Calculated properties

We ran r²SCAN on a Ga atom (bonded to 4 O; 3.07 Å from the defect) at an O vacancy holding two H (charge +2; as one H on metal and a hydroxyl; the missing O was bonded to 2 In and 2 Zn; nearest metals In at 1.9 Å, Zn at 2.1 Å, Zn at 2.2 Å, Ga at 3.1 Å and In at 3.2 Å) in amorphous InGaZnO_x (In/Ga/Zn molar ratio 1/1/4) (remark: such values missed their lab check; a learned potential made the glass) and found that its quadrupole coupling C_Q of ⁷¹Ga is 13.9 MHz and its field-gradient asymmetry η is 0.50.
We ran HSE06 on Zr-site Ir in monoclinic zirconia (Q = +1, S = 1, ~C1) (remark: the ground state is unsure) and found that its net spin on all the Ir atoms is 1.26 electrons, its net spin on all the O atoms is 0.71 electrons and its net spin on all the Zr atoms is 0.02 electrons.
When the complex formed by O-site S and a Zn vacancy defect in B4 zinc oxide (energetically preferred configuration in each charge state) is calculated with r²SCAN (remark: not checked against measurements), the relaxation volume (charge +1, Fermi level at the valence band top) is 8.6 Å³, the relaxation volume (charge +1, Fermi level at the conduction band bottom) is 10.2 Å³, the slope of the formation energy with tensile biaxial strain in the (001) plane (charge +1, Fermi level at the valence band top) is -67 meV/%, the slope of the formation energy with tensile strain under uniaxial stress along [100] (charge +1, Fermi level at the valence band top, minimum over orientations) is -38 meV/% and the slope of the formation energy with tensile strain under uniaxial stress along [100] (charge +1, Fermi level at the valence band top, maximum over orientations) is 10 meV/%.
We ran r²SCAN on Nb on Si's site at the threading edge (a-type) dislocation in SiC [P63mc] (4H polytype, Burgers vector 1/3⟨11-20⟩, line along [0001], glide plane (1-100), lowest core structure found, one defect per 10.1 Å of line) (remark: this method missed its lab check in Si; may not be converged with the cell's size; a better reconstructed core would probably bind less) and found that its binding energy to the dislocation (positive if they attract, Fermi level 0.69 eV above the valence band) is 3.30 eV and its binding energy to the dislocation (positive if they attract, Fermi level 1.38 eV above the valence band) is 3.87 eV.
When CHCCH(CH)O* → CHCHO* + CHC* on Rh(100) is calculated with r²SCAN+rVV10//rev-vdW-DF2 (remark: the same calculation in rev-vdW-DF2 missed its lab check), the activation barrier from the adsorbed reactant is 0.60 eV.
We ran r²SCAN ΔSCF on the complex formed by B-site Si and B-site Si in zincblende boron arsenide (charge 0, atom: As with 2 B at 1.99 Å and 2 Si at 2.27 to 2.28 Å, 2.3 Å from the defect) (remark: such values missed their lab check; one k-point can split like atoms by about 0.3 eV) and found that its core-level As 3d binding-energy shift (relative to the perfect crystal) is -0.57 eV, its initial-state part of the As 3d shift (relative to the perfect crystal) is -0.29 eV and its final-state (screening) part of the As 3d shift (relative to the perfect crystal) is -0.28 eV.
When surface decomposition of CH3CH* to CH2CH* + H* on the Al termination of NiAl(100) is calculated with optB88-vdW//rev-vdW-DF2 (remark: the same calculation in rev-vdW-DF2 missed its lab check), the activation barrier from the adsorbed reactant is 0.98 eV.
We ran HSE06 on C-site Rh in silicon carbodiimide nitride [Aea2] and found that its emission width at 300 K (hole capture at charge -1) is 0.75 eV.
We ran rev-vdW-DF2 on the band of the O-H stretch of hydrogen-bonded OH bonded to Si (one mode per cell) at the reacting site after the step Zr-O-H* + HfCl4 → Zr-O-HfCl3* + HCl (earlier: ZrCl4 binds at O-H and loses Cl as HCl, then H2O replaces the grafted group's Cl with OH, releasing HCl (three times)) on α-cristobalite SiO2(101) with a single-silanol density of 4.9 nm⁻² (1.6 nm² surface cell) (remark: such values missed their lab check in r2SCAN+rVV10; the product may have lower forms) and found that its harmonic wavenumber is 3402 cm-1.
We ran LDA on (Mg, Hf) co-doped layered hexagonal AlN with 8.33% Mg and 8.33% Hf on the cation sites, layers held flat (Al40Mg4Hf4N48 SQS supercell, one configuration, coherent with wurtzite (0001) at +3% biaxial strain) (remark: not checked against measurements) and found that its lattice constant a is 3.249 Å and its lattice constant c is 4.281 Å.
We ran LAK on r²SCAN geometries on an In atom (bonded to 5 O; 3.21 Å from the defect) at an O vacancy with one H 2.4 Å away (charge -1; as H on metal; the missing O was bonded to 1 In and 3 Zn; the metals nearest to the vacant site are In at 1.7 Å, Zn at 1.8 Å, Zn at 2.0 Å, Zn at 2.3 Å and In at 3.3 Å) in amorphous indium zinc oxide with an atomic In:Zn ratio of 1:3 (remark: such values missed their lab check, which had only other elements; a learned potential made the glass; it may ionize in a larger cell; metals trap two of the electrons, and in HSE06 such forms are almost never as stable as charge +1) and found that its quadrupole coupling C_Q of ¹¹⁵In is 105 MHz.
We ran LAK on r²SCAN geometries on an O atom (bonded to 1 In and 3 Zn; 2.54 Å from the defect) at an O vacancy holding one H (charge +1; as H on metal; the missing O was bonded to 1 In and 3 Zn; nearest metals Zn at 2.1 Å, Zn at 2.2 Å, Zn at 2.4 Å, In at 2.4 Å and Zn at 3.1 Å) in amorphous indium zinc oxide with an atomic In:Zn ratio of 1:5 (remark: such values missed their lab check; a learned potential made the glass) and found that its quadrupole coupling C_Q of ¹⁷O is -1.47 MHz.
We ran DD-r²SCAN on the complex formed by Al-site C and an O vacancy defect in alpha-alumina [R-3c] (M_tot = 1 μ_B at q = 0, M_tot = 2 μ_B at q = -1) (remark: it has rearranged away from the named sites; one charge is never the lowest (negative U); the same atoms are lower as another defect) and found that its transition level above valence band (0/-1) is 5.30 eV and its transition level below conduction band (0/-1) is 4.85 eV.
When the gas-phase oxidative addition RuH2(PF3)3 + Si2H6 → RuH2(SiH3)2(PF3)3 is calculated with ωB97M-V//ωB97X-D3(BJ) (remark: this method missed its lab check on activation energies), the activation enthalpy at 298 K (from separated reactants, singlet path) is -22.5 kJ/mol.
We ran HSE06 on N on C's site next to Si on C's site in C [Fd-3m] (charge 0, spin 1/2, about Cs symmetry, nucleus: C with 4 C at 1.53 to 1.55 Å, 2.35 Å from the atom with the most spin) and found that its isotropic ¹³C hyperfine coupling a is 26.5 MHz, its axial ¹³C hyperfine coupling b (A∥ = a + 2b) is 2.32 MHz, its net spin on the atom (in its Voronoi cell) is 0.022 electrons, its net s spin on the atom (in its PAW sphere) is 0.004 electrons and its net p spin on the atom (in its PAW sphere) is 0.010 electrons.
When the gas-phase dissociative electron attachment e⁻ + Co(CO)2(NO)(SMe2) → Co(CO)2(SMe2) + NO⁻ is calculated with r²SCAN-D4//ωB97X-D3(BJ) (remark: not checked against measurements), the thermochemical threshold energy at 0 K is 2.22 eV.
When Si-site Co in zincblende SiGe (an ordered alloy, charge -1, spin 1, about Cs symmetry, nucleus: Co with 4 Ge at 2.36 to 2.41 Å, part of the defect and with the most spin) is calculated with PBEsol on HSE06 geometries (remark: transition-metal guests' couplings missed their lab check; the orbital term is left out, and may be large), the isotropic ⁵⁹Co hyperfine coupling a is -34.3 MHz and the axial ⁵⁹Co hyperfine coupling b (A∥ = a + 2b) is -32.1 MHz.
We ran r²SCAN+rVV10 on rev-vdW-DF2 geometries on an ordered monolayer of the alkyne C12H5F17 (R-C≡CH → RCC* + ½ H2, R = 1H,1H,2H,2H-perfluorodecyl) on adsorbate-free RuAl(110) (areal density 2.28 nm⁻², 2-molecule supercell) (remark: this kind of calculation missed its lab check; r2SCAN+rVV10's magnetism here may be an artefact; such changes were mostly too negative) and found that its change in work function on coating is -0.05 eV.
We ran ωB97X-D3(BJ) on the gas-phase protolysis Co(EtCp)2 + HI → Co(EtCp)I + EtCpH (EtCpH: 1-ethylcyclopentadiene) and found that its transition-state entropy at 298 K and 1 bar (relative to the separated reactants, doublet path, step 2 of 2) is -160.1 J/(mol K) and its zero-point contribution to the transition-state enthalpy (relative to the separated reactants, doublet path, step 2 of 2) is 20.1 kJ/mol.
We ran r²SCAN+rVV10 on a gain peak (mostly the umbrella of CH3 bonded to C) in the infrared difference spectrum (after less before, reacting groups only, field normal to the surface, 20 cm-1 line width) of the step Ru(dmbd)(CO)3 → Ru(dmbd)(CO)2* + CO* (dmbd = 2,3-dimethylbutadiene) on pristine Mo(110) (1.1 nm² surface cell) (remark: such values missed their lab check in r2SCAN+rVV10; the product may have lower forms) and found that its harmonic wavenumber is 1396 cm-1.
When the complex formed by Ga-site Be and O-site C in beta-gallium oxide [C2/m] (energetically preferred configuration in each charge state) is calculated with DD-r²SCAN (remark: the pair may not be bound; not checked against measurements), the transition level above valence band (+1/-1) is 3.86 eV, the pressure coefficient of the transition level's height above the valence band (+1/-1) is -13 meV/GPa and the pressure coefficient of the transition level's depth below the conduction band (+1/-1) is 58 meV/GPa.
When O diffusion along the coherent interface of Ir(111) with Ru(0001) (matched at 1:1 surface cells, rotated by 0°, Ru strained by 0.5% and 0.5%) is calculated with r²SCAN (remark: this method missed its lab check; an idealized interface), the activation energy including any defect formation (along [-101]) is 1.68 eV, the activation energy including any defect formation (along [1-21]) is 1.68 eV, the activation energy in the easiest direction minus the bulk's is -1.19 eV and the activation energy in the easiest direction minus the bulk's, plus the segregation energy is -1.90 eV.
We ran RPBE on Nb lattice diffusion in face-centred cubic Ir (remark: the same calculation in r2SCAN missed its lab check) and found that its migration barrier of the pair of substitutional Nb and a vacancy on Ir sites is 2.63 eV.
We ran r²SCAN+rVV10//rev-vdW-DF2 on Co(CO)3(NO) adsorbed on Co/Si-terminated CoSi(100) precovered with 13.7 Si per nm² (1.17 nm² cell) (remark: the same calculation in rev-vdW-DF2 missed its lab check on clean surfaces; an adsorbed state may be short-lived; the slab's lower magnetic state isn't used) and found that its adsorption energy (negative if bound) is -2.04 eV.
We ran rev-vdW-DF2 on an ordered monolayer of the carboxylic acid C7H6O2 (R-COOH → RCOO* + ½ H2, R = phenyl) on bare Al(111) (3.63 molecules per nm², 1 per cell) (remark: this kind of calculation missed its lab check) and found that its monolayer thickness (from the uncoated surface's top atom to the molecules', not counting H) is 7.0 Å.
When an In atom (neighbours O at 2.06, 2.14, 2.16, 2.20 and 2.20 Å; H at 2.17 Å; nearest metal Ga at 2.97 Å; 2.17 Å from the defect) at an O vacancy holding one H (charge 0; as H on metal; the missing O was bonded to 3 In and 1 Zn; nearest metals Zn at 1.8 Å, In at 1.9 Å, In at 2.3 Å, In at 2.3 Å and Ga at 3.5 Å) in amorphous InGaZnO4 is calculated with LAK on r²SCAN geometries (remark: a learned potential made the glass; it may ionize in a larger cell; this form is never the stable one in HSE06), the net s spin on the atom (in its PAW sphere) is 0.007 electrons, the net p spin on the atom (in its PAW sphere) is 0.004 electrons and the net d spin on the atom (in its PAW sphere) is 0.003 electrons.
We ran ωB97M-V/SMD//B3LYP-D4 on the aqueous cleavage of the Si-O bond of Si(OH)3-OGe(OH)3 (a cluster model of SiGe's oxide) by HF2⁻ with NH4⁺ (microsolvated by 3 additional H2O, c(preassociated etchant) = 1 mol/L, associative path) (remark: this method missed its lab check) and found that its electronic energy of the product complex relative to the separated reactants is -87.2 kJ/mol.
We ran ωB97M-V/SMD//B3LYP-D4 on the sixth transition state in the aqueous cleavage of the Si-N bond of Si(NH2)2(OH)-NHSiH3 (a cluster model of silicon nitride) by HF (6 further explicit waters, etchant at 1 mol/L, associative path; at this point: H transfer) and found that its Si-N Wiberg bond order (bond to the leaving group) is 0.42, its intrinsic atomic orbital charge on the central Si is 1.79 e and its intrinsic atomic orbital charge on the leaving N is -0.93 e.
We ran binary-encounter-Bethe (BEB) theory on G0W0 levels//ωB97X-D3(BJ) on gaseous MgCp(SiH3) (name: (cyclopentadienyl)(silyl)magnesium) (remark: not checked against measurements) and found that its total electron-impact ionization cross section at 10 eV is 0.592 Å², its total electron-impact ionization cross section at 12 eV is 1.93 Å², its total electron-impact ionization cross section at 15 eV is 4.72 Å², its total electron-impact ionization cross section at 20 eV is 9.35 Å², its total electron-impact ionization cross section at 30 eV is 15.4 Å² and its total electron-impact ionization cross section at 50 eV is 19.4 Å².
We ran G0W0@ωB97X-D3(BJ)//ωB97X-D3(BJ) on gaseous AlMe2(NEt2) (name: (diethylamido)dimethylaluminium) (remark: not checked against measurements) and found that its binding energy of occupied level 2 (counted from the highest, with levels of like energy grouped) is 10.1 eV, its binding energy of occupied level 3 (counted from the highest, with levels of like energy grouped) is 10.8 eV, its binding energy of occupied level 4 (counted from the highest, with levels of like energy grouped) is 12.1 eV, its binding energy of occupied level 5 (counted from the highest, with levels of like energy grouped) is 12.2 eV, its binding energy of occupied level 6 (counted from the highest, with levels of like energy grouped) is 12.9 eV and its binding energy of occupied level 7 (counted from the highest, with levels of like energy grouped) is 13.5 eV.
We ran optB88-vdW//rev-vdW-DF2 on the dissociation of adsorbed HfHF into adsorbed HfF and H on the Hf/N-terminated HfN(100) surface (remark: this method puts whole depositions too far uphill) and found that its reaction energy (each species adsorbed separately) is 0.93 eV.
When CCHC(O)O* → CHC* + CO2* on Pt(111) is calculated with harmonic transition-state theory on r²SCAN+rVV10//rev-vdW-DF2 (remark: the same calculation in rev-vdW-DF2 missed its lab check on barriers), the log10 of the forward rate constant in s⁻¹ (200 °C) is 3.3, the log10 of the forward rate constant in s⁻¹ (300 °C) is 5.3, the log10 of the forward rate constant in s⁻¹ (400 °C) is 6.7 and the log10 of the backward rate constant in s⁻¹ (300 °C, per site at unit coverages) is 3.6.